reaction Mo(N(CH3)2)N* → MoN* + N(CH3)2* on Mo/N-terminated β-Mo2N(001) | optB88-vdW//rev-vdW-DF2 (remark: this method puts whole depositions too far uphill) | energy of reaction with all species adsorbed separately 0.75 eV
amorphous In-Zn oxide (In:Zn = 1:3), O atom (bonded to 1 In and 3 Zn; 2.70 Å from the defect) at interstitial H (charge -1; as H on metal; nearest metals Zn at 1.7 Å, Zn at 1.8 Å, In at 2.7 Å, Zn at 2.7 Å and Zn at 2.9 Å) | HSE06 on r²SCAN geometries (remark: such values missed their lab check; a learned potential made the glass; usually not the lowest form at this charge) | C_Q(¹⁷O) 3.03 MHz